formula; symmetry; system; functional; result
Y₃LuGa₃B; Cm; -; SG4; volume per atom 21.1 A^3/atom
InTaO4; Cmmm; -; DFT-r2SCAN; "wavenumber of the lowest-lying optical phonon at the Brillouin zone centre (negative if imaginary) 26.20 cm-1; κl,avg (300 K) 12.75 W/m·K; direction-averaged lattice contribution to the thermal conductivity at 300 K with every element isotopically pure 12.76 W/m·K"
ordered PbSe₀.₈Te₀.₂; R-3m; at p = 2 GPa; DFT-r2SCAN; volumetric change -3.667 %
FrKBr2; R-3m; -; DFT-PBEsol; "wavenumber of the lowest-lying optical phonon at the Brillouin zone centre (negative if imaginary) 51.96 cm-1; mean clamped-ion dielectric constant 2.734; n∞ (orientational average) 1.653; birefringence Δn (ne − no) 0.013"